Formula	Symmetry	Case	Functional	Remark	Result
Sc substituting for Ga paired with O substituting for N at the 180° domain wall on (21-30) in wurtzite GaN	-	an IDB* with a kink every 2½ cells, whose step moves those kinks, charge +1, defect at (0.333, 0.667, 0) and (0.333, 0.667, -0.5) of the non-polar parent's cell, one defect per 87 Å² of wall	PBEsol on r²SCAN+rVV10 geometries	not checked against measurements; uncorrected for its images' field, which can attract the wall	defect binding energy at the domain wall, where positive values favour binding 0.101 eV; absolute difference in defect energy between the two domains 0.289 eV
wurtzite zinc monoxide	P6_3mc, No. 186	vacant zinc site, in its lowest form at each charge	hybrid DFT (HSE06)	not checked against measurements	(0/-1) charge transition level above the VBM 0.78 eV; pressure coefficient of the energy separation from the VBM up to the (0/-1) level -12 meV/GPa; pressure coefficient of the energy separation from the (0/-1) level up to the CBM 28 meV/GPa
cubic Al3Sc (scandium trialuminide)	Pm-3m, No. 221	freestanding 4.01 nm thick membrane with (111) surface orientation, made, 17 atomic layers, 300 K, current along [1-21]	RPBE on rescaled r²SCAN geometries	not checked against measurements	ballistic conductance per unit width at E − EF = -0.2 eV 22.0 G₀/nm; ballistic conductance per unit width at E − EF = -0.1 eV 21.2 G₀/nm; ballistic conductance per unit width at E − EF = +0.1 eV 19.3 G₀/nm; ballistic conductance per unit width at E − EF = +0.2 eV 19.4 G₀/nm
extra Mg atom in OSG (SiCOH) with a methyl group on every Si	-	charge 0, mean over cells' lowest sites	DFT (r2SCAN)	this method missed its lab check; the glass is a bond-switching model	shortest interatomic distance from Mg 1.74 Å
thermal-mode ALD Ir on Ir(111) (precursor: IrCl3, co-reactant: Si2H6)	-	doses: 10 Pa for 2 s then 100 Pa for 10 s, with 5 s purges	a mean-field microkinetic model on optB88-vdW//rev-vdW-DF2 (worse than guessing on published processes)	this model missed its lab check; some by-products' volatility is assumed; self-limited growth	net Ir deposition per ALD cycle at 200 °C 18 atoms/nm²
bare (100) face of TiN	-	reaction [C4H9S]* + Ru(chd)(CO)3 → [C4H9S]Ru(chd)(CO)2* + CO (Ru(chd)(CO)3 = tricarbonyl(1,3-cyclohexadiene)ruthenium) at a full inhibitor layer of butanethiol (bound by BuSH → C4H9S* + ½ H2; 5.6 per nm²), 1.78 nm² cell, gas at 10 Pa	transition-state theory on optB88-vdW//r²SCAN+rVV10	not checked against measurements; from a constrained structure, not a true saddle; its electronic state is in doubt; the final products' energy is unknown; the reference layer relaxed to a lower form; with estimated vibrations	log10 of the net turnover frequency in s⁻¹ at 150 °C, neglecting competing reactions -64.8; log10 of the net turnover frequency in s⁻¹ at 250 °C, neglecting competing reactions -53.0; log10 of the net turnover frequency in s⁻¹ at 350 °C, neglecting competing reactions -44.9
Pca2_1 Hf0.5Zr0.5O2:Ca with 3.12% Ca on the cation sublattice and 1.56% compensating plus 1.56% uncompensated V_O on the O sublattice	-	stress-free, one quasi-random Zr16Hf15CaO62 cell, uniform polarization reversal with the polar and spacer layers swapping roles	DFT (r2SCAN)	the same calculation in r2SCAN+rVV10 missed its lab check; real films switch at far lower fields	intrinsic coercive field from the maximum slope of the switching path, forward 9.5 MV/cm; theoretical intrinsic coercivity from the steepest slope of the polarization-reversal path, backward 8.2 MV/cm
gas-phase reaction WCl3(OH)3 → WCl3(OH)2 + OH	-	-	CCSD(T)//PBE0-D3(BJ)	not checked against measurements	bond dissociation enthalpy (BDE) at 298 K 295.2 kJ/mol
bare Mo(110) slab	-	reaction Mo(PhEt)2 → C16H19Mo* + H* (by C-H scission; Mo(PhEt)2 = bis(ethylbenzene)molybdenum) at a full inhibitor layer of acetylacetone (enol) (bound by Hacac → C5H7O2* + ½ H2; 3.3 per nm²), less one molecule per cell,, 1.54 nm² cell, gas at 10 Pa	transition-state theory on rev-vdW-DF2//r²SCAN+rVV10	not checked against measurements; with estimated vibrations	kB T² d ln k/dT for the reaction from the adsorbed state at 250 °C 0.61 eV; log10[k(250 °C)/s⁻¹] for the adsorbed precursor state reacting 6.6; log10(k_rev/s⁻¹) at 250 °C 1.9; log10 of the reactive sticking coefficient at 250 °C -5.3
Co(CO)2(NO)* → Co(CO)2* + NO* on Al/Co-terminated CoAl(110)	-	-	harmonic transition-state theory on rev-vdW-DF2	this method missed its lab check on barriers	log10 of the forward rate coefficient in s⁻¹ at 200 °C 3.1; log10 of the forward rate coefficient in s⁻¹ at 300 °C 4.7; log10 of the forward rate coefficient in s⁻¹ at 400 °C 5.8; log10 of the backward rate constant in site⁻¹ s⁻¹ at 300 °C and unit coverages 4.2
aqueous oxidation of the Si-Si bond of SiH2-SiH2 in the ring SiH2(SiH2)3 (a cluster model of amorphous silicon) by peracetic acid	-	3 further explicit waters, etchant at 1 mol/L, an alternative to the lowest path found, one-step oxidation	ωB97M-V/SMD//B3LYP-D4	this method missed its lab check	ΔG‡(25 °C, largest rise from reactants or any earlier minimum) 93.6 kJ/mol
W(110) (clean surface)	-	surface W atom (bonded to 10 W, and to C of the adsorbate; level with the adsorbate-free surface's top heavy atom) beside intact adsorbed aniline, coverage 0.88 per nm²	r²SCAN on r²SCAN+rVV10 geometries	-	Bader atomic charge q(W) in the electronic ground state 0.12 e; Bader charge on W in the core-hole state, including the charge of the hole -0.47 e
LuPd2Sn	Fm-3m	-	r²SCAN + Boltzmann transport with electron-phonon scattering	this method missed its lab check on Hall coefficients for a constant mean free path	ordinary low-field Hall coefficient RH at 295 K (negative for electrons) 5.93 ×10⁻¹⁰ m³/C; lattice-scattering-limited Hall mobility at 295 K 14 cm²/(V s)
bulk solid InF3	R-3c	etch reaction InF3(s) + Hacac(g) → InF2(acac)(g) + HF(g)	ωB97M-V//r²SCAN+rVV10	only r2SCAN+rVV10 has a lab check's verdict	overall reaction energy, normalized per atom removed 2.51 eV
atomic Si overlayer on NiSi2(111), Si-terminated surface	-	1.15 nm² cell	optB88-vdW//rev-vdW-DF2	not checked against measurements; lies above a mixture of thinner and denser layers in rev-vdW-DF2	E_f per adsorbate at 5.2 nm⁻² (average, referenced to SiH4(g) and H2(g)) 0.06 eV; E_f per adsorbate at 10.4 nm⁻² (average, referenced to SiH4(g) and H2(g)) 0.03 eV; E_f per adsorbate at 13.0 nm⁻² (average, referenced to SiH4(g) and H2(g)) 0.04 eV
Cu_3/ML-WS2 (ML = monolayer)	-	lowest heaped or upright form	r²SCAN+rVV10	the program warned about an electronic state	d_min(Cu-Cu) in the cluster 2.29 Å; shortest adsorbate–S(surface) distance 2.23 Å; Σq_Bader over the cluster atoms 0.55 e; Hirshfeld-partitioned net spin moment on the supported cluster 0.3 Bohr magnetons; cluster–substrate binding energy excluding the relaxation of the detached cluster (positive = bound) 2.36 eV
aqueous reaction HF + H16Si10 (SMILES [SiH2]1[SiH]2[SiH2][SiH]3[SiH2][SiH]1[SiH2][SiH]([SiH2]2)[SiH2]3) → H15FSi10 (SMILES F[SiH]1[SiH]2[SiH2][SiH]3[SiH2][SiH]([SiH2]2)[SiH2][SiH]1[SiH2]3) + H2	-	undissociated molecules at 1 mol/L in pure water, no explicit solvent	PBE0-D3(BJ)/SMD//B3LYP-D4	checked against only a few measurements; the continuum hydrates HF too weakly	free energy of reaction ΔGr (T = 25 °C) -65.8 kJ/mol
rutile-type TiO2	-	(001) film strained 50% of the way to the lattice of WO2, space group I-4	HSE06 on r²SCAN+rVV10 geometries	not checked against measurements	calculated band gap 3.57 eV
V(NMe2)4 adsorbed on hydroxylated α-Al2O3(0001), with 15.3 bridging OH per nm²	-	coverage 0.73 per nm², intact	ωB97M-V//r²SCAN+rVV10	not checked against measurements	binding energy to the surface (negative if bound) -0.86 eV
wurtzite AlN co-doped with Mg (16.7% of cation sites) and Ti (16.7% of cation sites)	-	(0001) film at -3% biaxial strain, one quasi-random Al32Mg8Ti8N48 cell	DFT (r2SCAN)	the same calculation in r2SCAN+rVV10 missed its lab check	kt^2 3.2 %
(O2)_Se defect in isolated 1L 1T-ZrSe2	-	-	r²SCAN+rVV10 + SOC	the same atoms are lower as another defect; such values missed their lab check	(+2/0) charge transition level above the VBM -0.84 eV; (+2/0) charge transition level below the CBM 1.53 eV; ε(+2/0) vs. vacuum -6.68 eV; (0/-2) charge transition level above the VBM 0.31 eV; (0/-2) charge transition level below the CBM 0.38 eV; ε(0/-2) vs. vacuum -5.52 eV
cubic BN (boron nitride)	F-43m, No. 216	silicon replacing boron neighboring a vacant nitrogen site, charge -2, atom: Si with 3 B at 1.94 Å and 3 N at 2.04 Å, part of the defect	DFT (r2SCAN)	-	ground-state q_Bader(Si) 2.63 e
Si3N4 on the polar planes of Al0.25Ga0.75N	-	interstitial H (charge -1; 0.9 Å into the amorphous Si3N4 from the interface at the metal face (0001) of Al0.25Ga0.75N; nearest its centre are H at 0.0 Å, Si at 1.5 Å and H at 2.1 Å) in a stack	PBEsol on HSE06 geometries	atoms' shifts narrowly missed their lab check; one small model of the interface; a bond of the stack has broken	defect-induced initial-state N 1s binding-energy shift for one atom 2.7 Å from the defect center (3rd highest value among 3 site types at that distance) -1.44 eV; defect-induced initial-state N 1s binding-energy shift for one atom 2.7 Å from the defect center (2nd highest value among 3 site types at that distance) -0.46 eV; defect-induced ΔEB(N 1s) (initial state, one atom 2.7 Å from the defect center, highest of 3 distinct values there) -0.25 eV; initial-state contribution to the defect-induced N 1s binding-energy shift of an atom 2.8 Å from the defect's center -0.37 eV; initial-state contribution to the defect-induced N 1s binding-energy shift of an atom 3.0 Å from the defect's center -0.34 eV; initial-state contribution to the defect-induced Si 2p binding-energy shift of an atom 3.1 Å from the defect's center -0.11 eV
silicon vacancy on the silicon-terminated (011) face of IrSi in the MnP structure	-	ideal cut, lowest-energy termination	PBEsol + transition-state theory with r²SCAN vibrations	the same calculation in r2SCAN missed its lab check on pure metals' adatoms; the perfect crystal would probably distort at 0 K; a lower path may exist; the crystal distorts easily, so it may depend on the cell; may not be converged with the cell's size	log10 of the surface mass-transport diffusivity δD (cm³/s) at 100 °C along [100], stoichiometric crystal -60.7; log10 of the surface mass-transport diffusivity δD (cm³/s) at 300 °C along [100], stoichiometric crystal -42.3; log10 of the surface mass-transport diffusivity δD (cm³/s) at 400 °C along [100], stoichiometric crystal -37.2